Computed values

| Formula | Case | Functional | Remark | Energy of removal at the most favourable site found, using surface ligands where any are needed [eV] |
|---|---|---|---|---|
| H-passivated Si(110) (one H per top Si atom) in which 4.8 H/nm² have been swapped for F | removal of one surface atom as SiF2(g), 1.25 nm² slab cell | RPBE//r2SCAN+rVV10 | not checked against measurements; an upper bound | 3.45 |